Simulation summary

According to derived from r2SCAN and from the RPA on formation and cohesion (on r2SCAN's orbitals), ordered CuGa0.5Al0.5Te2 [I-4] has a shift in formation energy E_f on going from DFT to RPA of -0.08 eV/atom. According to derived from r2SCAN and from the RPA on formation and cohesion (on r2SCAN's orbitals), kesterite-type ZnAg2GeS4 has a shift in formation energy E_f on going from DFT to RPA of -0.004 eV/atom.